{"compound": "an O vacancy in amorphous In-W oxide (In:W = 5:1)", "system": "20 sampled sites that can trap electrons, Fermi level at the conduction band minimum", "method": "HSE06 (relaxed in HSE06)", "remark": "a learned potential made the glass; not checked against measurements; single trapped electrons weren't searched, and may be lower in hybrids", "fraction of sites with stable charge state +2 [%]": 50, "fraction of sites with stable charge state 0 [%]": 50}